PBEsol predicts that Mg3Zr2 (space group R-3m) (remark: without LO-TO splitting) has a highest-frequency Γ mode without LO–TO splitting of 247 cm^-1.

HSE06 gives ZnTl2 (space group I4/mcm) (remark: without LO-TO splitting) a highest-frequency Γ mode without LO–TO splitting of 181 cm^-1.

PBEsol predicts that LaCoAl5 (space group P4/mmm) (remark: without LO-TO splitting) has a highest-frequency Γ mode without LO–TO splitting of 381 cm^-1.

HSE06 gives MgTiZn (space group P4/nmm) (same cell size and shape as MgHfZn) (remark: without LO-TO splitting) a highest-frequency Γ mode without LO–TO splitting of 245 cm^-1.

PBEsol predicts that ordered HgS0.5Se0.25Te0.25 (space group I-42m) (same cell size and shape as Cd4S2SeTe) (remark: without LO-TO splitting) has a highest-frequency Γ mode without LO–TO splitting of 261 cm^-1.

rVV10 gives PGaO2S (space group P4mm) (remark: without LO-TO splitting) a highest-frequency Γ mode without LO–TO splitting of 571 cm^-1.

r²SCAN predicts that Y2Ag (space group I4/mcm) (remark: without LO-TO splitting) has a highest-frequency Γ mode without LO–TO splitting of 131 cm^-1.

EAM (force field) predicts that Nb (space group Fddd) (+0.75% isotropic strain within the (010) plane) (remark: without LO-TO splitting) has a highest-frequency Γ mode without LO–TO splitting of 183 cm^-1.